Simulation summary

compound, space group, case, theory, remark, result
K3Cd2Cl7, I4/mmm, -2.25% biaxial strain in the (100) plane, DFT-PBE, -, strain energy Es 5.572 meV/atom; mean biaxial stress (tension positive) -1.221 GPa
Cr2F5, C2/c, "under uniaxial strain of -2.25% in the [010] direction, other dimensions fixed", PET-OMat-S (machine-learned potential), -, strain energy Es 2.950 meV/atom; uniaxial stress (tension positive) -3.044 GPa
ε-Ti2N, -, [100] axis strained uniaxially by -1.5%, MACE-MPA-0 (machine-learned potential), -, strain energy Es 1.932 meV/atom; uniaxial stress (tension positive) -3.395 GPa
HfTi3O8, C222, -1% (001) biaxial strain, DFT-PBEsol, -, strain energy Es 1.717 meV/atom; mean biaxial stress (tension positive) -2.084 GPa
SnSi3, P-4m2, "+3% biaxial strain in the (001) plane, other dimensions held", GFN1-xTB (tight binding), -, strain energy Es 20.89 meV/atom; mean biaxial stress (tension positive) 4.290 GPa
alpha-Ge3N4, -, -1% (0001) biaxial strain, PET-OMat-S (machine-learned potential), -, strain energy Es 2.728 meV/atom; mean biaxial stress (tension positive) -3.436 GPa
Au3InBi, P2/m, -3% (001) biaxial strain, DFT-PBEsol, doubtful, strain energy Es 6.766 meV/atom
CaCu5, P6/mmm, -0.5% (11-20) biaxial strain, PET-OMat-S (machine-learned potential), -, strain energy Es 0.355 meV/atom; mean biaxial stress (tension positive) -0.763 GPa
Ti3Hf2C2N3, R3m, +2.4% biaxial strain in the (0001) plane, PET-OMat-S (machine-learned potential), -, strain energy Es 19.35 meV/atom; mean biaxial stress (tension positive) 11.59 GPa
Al3As2Sb, P3m1, +0.5% biaxial strain in the (0001) plane, SevenNet-0+D3(BJ) (machine-learned potential), -, strain energy Es 0.442 meV/atom; mean biaxial stress (tension positive) 0.564 GPa
Hf3Ti2Ga3, P63/mcm, +2.4% biaxial strain in the (0001) plane, PET-OMAD-S (machine-learned potential), -, strain energy Es 14.84 meV/atom; mean biaxial stress (tension positive) 5.235 GPa
Cd2AsCl, P3m1, +1.2% biaxial strain in the (0001) plane, DFT-PBE, -, strain energy Es 1.890 meV/atom; mean biaxial stress (tension positive) 0.899 GPa
Sb2TaNbS8, -, "2D form, biaxial strain ε∥ = -0.5%", DFT-PBE, -, strain energy Es 0.570 meV/atom; average in-plane stress (tensile positive) -0.465 N/m
CdHgSSe, P3m1, [0001] axis strained uniaxially by +1.6%, DFT-PBEsol, -, strain energy Es 1.259 meV/atom; uniaxial stress (tension positive) 1.033 GPa
rutile VO2, -, "under uniaxial strain of -1.5% in the [001] direction, other dimensions fixed", PET-OMat-S (machine-learned potential), doubtful: it relaxed to a cell whose proportions differ from the given one's by over 8%, strain energy Es 2.700 meV/atom; uniaxial stress (tension positive) -5.489 GPa
InAlPAs, P3m1, -0.8% (0001) biaxial strain, revPBE+D3(BJ), -, strain energy Es 1.435 meV/atom; mean biaxial stress (tension positive) -1.231 GPa
CdHgS2, R3m, [11-20] axis strained uniaxially by +0.5%, DFT-PBE, -, strain energy Es 0.097 meV/atom; uniaxial stress (tension positive) 0.235 GPa
Sb2SeTe2, R3m, -1.6% (0001) biaxial strain, PBE+D4, -, strain energy Es 3.846 meV/atom; mean biaxial stress (tension positive) -1.313 GPa
GeSi2O6, C2, +1% (001) biaxial strain, rigid-ion Morse (force field), -, strain energy Es 0.614 meV/atom; mean biaxial stress (tension positive) 0.730 GPa
BaSrHfSnO6, P42/mmc, -3% (001) biaxial strain, DFT-PBEsol, -, strain energy Es 32.64 meV/atom; mean biaxial stress (tension positive) -13.12 GPa
ZnHgSeTe, Pmm2, +1.5% (001) biaxial strain, Stillinger-Weber (force field), -, strain energy Es 2.390 meV/atom; mean biaxial stress (tension positive) 0.899 GPa
24R-SiC, R3m, -1.5% (0001) biaxial strain, Vashishta (force field), -, strain energy Es 6.872 meV/atom; mean biaxial stress (tension positive) -7.307 GPa
GaS, -, "2D form, uniaxial strain of -0.8% in the sheet plane, transverse to the shortest primitive vector", DFT-PBE, -, strain energy Es 0.545 meV/atom; uniaxial stress (tension positive) -0.630 N/m
Sr3ZrSn2O9, Cmmm, "(010) in-plane biaxial strain of +2%, no out-of-plane cell relaxation", PET-OMAD-S (machine-learned potential), -, strain energy Es 11.77 meV/atom; mean biaxial stress (tension positive) 6.578 GPa